We ran MACE-MPA-0 (machine-learned potential) on intermetallic TaNb2 (space group I4/mmm, No. 139) and found that its C11 is 228.0 GPa, its C12 is 136.4 GPa, its C13 is 136.3 GPa, its C33 is 236.7 GPa and its C44 is -1.00 GPa.

We ran HSE06 on a neutral In monovacancy (site 1 of 2) in In2S3 (indium sulfide) (space group Fddd, No. 70) (S-rich case, periodic cell with 40 atoms) (remark: doubtful: it includes the strain energy of another functional's geometry) and found that its defect formation enthalpy ΔHf is 4.0 eV.

When the (010) surface of CuGeO3 (space group P21/c) (6.8 Å film) is calculated with r2SCAN, the ionization energy is 7.0 eV.

We ran rev-vdW-DF2 on HfSeTe (space group Pm, No. 6) and found that its density of states within about 0.4 eV of the Fermi energy is 0.161 states/eV per atom.

When a free-standing 2D crystal of gamma′-GaSe (layer count 2) is calculated with HSE06+D3, the ionization energy is 6.0 eV. When GaSe (phase not stated) is measured, the ionisation energy is 5.4 eV.

When a neutral W monovacancy (site 3 of 4) in intermetallic W5Mo7 (space group P2/m, No. 10) (calculated in a cell of 24 atoms) is calculated with HSE12s, the density of states within about 0.4 eV of the Fermi energy is 0.435 states/eV per atom.

We ran HSE06 on a (100) film of Nb2Au (about 8 Å thick) and found that its work function φ is 3.7 eV.

When the neutral H interstitial in α-GeO8P2Sr (48-atom cell, μi = μi(pure element)) is calculated with MACE-MPA-0 (machine-learned potential), the defect formation enthalpy ΔHf is 0.1 eV.

When La on the Ba site in intermetallic Ba2Au (space group I4/mmm, No. 139) (site fraction 1/18) is calculated with HSEsol, the density of states within about 0.4 eV of the Fermi energy is 0.749 states/eV per atom.

We ran PBEsol on As2NO2PTh4 (space group Pm, No. 6) and found that its mean separation ⟨d⟩ between nitrogen and its 4 closest neighbors is 2.453 Å and its mean separation ⟨d⟩ between phosphorus and its 4 closest neighbors is 2.642 Å.

We ran AM05 on the (110) facet of cubic AgCl6Cs2Fe (7.1 Å slab) (remark: not the ground state) and found that its maximum spin magnetic moment on a single atom is 3.855 μ_B.

We ran HSE06 on the (001) facet of YRu4P2 (yttrium ruthenium phosphide) (space group P4_2/mnm, No. 136) (9.4 Å slab) (remark: doubtful: it includes the strain energy of another functional's geometry) and found that its E_surf is 2.5 J/m^2.

When a neutral Al interstitial in LaFeAl11 (space group P-1) (26-atom cell) is calculated with HSE06, the density of states within about 0.4 eV of the Fermi energy is 0.368 states/eV per atom.

When a free-standing 2D crystal of Ga2S2Te (space group R-3m, No. 166) (1L nanosheet) is calculated with LDA, the work function φ is 5.5 eV.

When Sr2ZnP2 (strontium zinc phosphide) (space group Ibam, No. 72) is calculated with MACE-MPA-0 (machine-learned potential), the cell volume per atom is 25 Å³ per atom.

We ran r2SCAN on the (010) facet of TiV2C2 (titanium vanadium carbide) (space group Immm, No. 71) (4.0 Å slab) and found that its calculated band-gap energy is 0.0 eV.

We ran LDA on the (001) facet of intermetallic MgIn4Ga4 (space group I4/mmm, No. 139) (9.4 Å slab) (remark: doubtful: it includes the strain energy of another functional's geometry) and found that its E_surf is 0.5 J/m^2.

We ran r2SCAN on the (110) facet of intermetallic Sr3Au2Sn (space group P4/mmm, No. 123) (10.7 Å slab) and found that its density of states within about 0.2 eV of the Fermi energy is 0.543 states/eV per atom.

When the (001) facet of pyrite-type PdSe2 (12.5 Å slab) is calculated with MACE-MPA-0 (machine-learned potential), the E_surf is 0.2 J/m^2.

We ran GAM on V2GaC (vanadium gallium carbide) (space group P6_3/mmc, No. 194) and found that its density of states within about 0.4 eV of the Fermi energy is 0.561 states/eV per atom.

When a neutral F monovacancy (site 1 of 2) in AsF5Fr2O (space group I4mm, No. 107) (calculated in a cell of 36 atoms) is calculated with HSE06 (remark: doubtful), the calculated widest DOS gap near the Fermi level EF is 2.445 eV.

When a sheet of La2SeF2Cl2 (space group R-3m) (1 layer) is calculated with vdW-DF2, the ionization energy is 6.8 eV.

We ran r2SCAN+D3(BJ) on the (010) facet of CdSe2Te2Zn3 (space group Cm, No. 8) (6.3 Å slab) and found that its conduction band minimum below the vacuum level is 3.4 eV.

We ran LDA on the (001) facet of Bi2O2S (space group Pnnm, No. 58) (7.6 Å slab) (remark: doubtful: it includes the strain energy of another functional's geometry) and found that its E_surf is 0.8 J/m^2.